Within PBEsol, TiZr2HfN4 [#123] is found to have an elastic stiffness coefficient c33 of 616.4 GPa, an elastic stiffness coefficient c44 of 129.3 GPa, a Poisson's ratio from the Hill-averaged bulk and shear moduli of 0.245, a polycrystalline longitudinal sound velocity of 7.636 km/s, a transverse sound velocity vt of the polycrystalline aggregate of 4.439 km/s and a Debye temperature ΘD from the average sound velocity of 656.0 K. Within PBEsol, AlBAs2 [#160] (-0.75% equibiaxial strain in (0001)) is found to have an elastic stiffness coefficient c33 of 234.4 GPa, an elastic stiffness coefficient c44 of 51.06 GPa, an E_strain of 1.281 meV per atom, a mean in-plane stress (negative in compression) of -1.486 GPa, a Poisson's ratio from the Hill-averaged bulk and shear moduli of 0.235 and a polycrystalline longitudinal sound velocity of 6.372 km/s. Ca3BN3 [P4/mmm] was studied in PBEsol, where its elastic stiffness coefficient c33 equals 156.1 GPa, its elastic stiffness coefficient c44 equals 7.46 GPa and its Poisson's ratio from the Hill-averaged bulk and shear moduli equals 0.355. Within PBEsol, AlScN2 [#115] is found to have an elastic stiffness coefficient c33 of 226.9 GPa, an elastic stiffness coefficient c44 of 70.33 GPa, a Poisson's ratio from the Hill-averaged bulk and shear moduli of 0.346, a polycrystalline longitudinal sound velocity of 8.551 km/s, a transverse sound velocity vt of the polycrystalline aggregate of 4.149 km/s and a Debye temperature ΘD from the average sound velocity of 601.7 K. IrO2 [#136] (12 GPa) was studied in PBEsol, where its elastic stiffness coefficient c33 equals 760.7 GPa, its elastic stiffness coefficient c44 equals 108.0 GPa and its Poisson's ratio from the Hill-averaged bulk and shear moduli equals 0.383. Within PBEsol, GaSc2N3 [#164] is found to have an elastic stiffness coefficient c33 of 431.3 GPa, an elastic stiffness coefficient c44 of 97.88 GPa, a Poisson's ratio from the Hill-averaged bulk and shear moduli of 0.270, a polycrystalline longitudinal sound velocity of 8.416 km/s, a transverse sound velocity vt of the polycrystalline aggregate of 4.728 km/s and a Debye temperature ΘD from the average sound velocity of 714.1 K. Within PBEsol, AlBNAs [R3m] is found to have an elastic stiffness coefficient c33 of 349.1 GPa, an elastic stiffness coefficient c44 of 70.76 GPa, a Poisson's ratio from the Hill-averaged bulk and shear moduli of 0.224, a polycrystalline longitudinal sound velocity of 8.273 km/s, a transverse sound velocity vt of the polycrystalline aggregate of 4.931 km/s and a Debye temperature ΘD from the average sound velocity of 702.2 K. CaCN2 [R-3m] was studied in LDA, where its elastic stiffness coefficient c33 equals 234.1 GPa, its elastic stiffness coefficient c44 equals 3.20 GPa and its Poisson's ratio from the Hill-averaged bulk and shear moduli equals 0.407.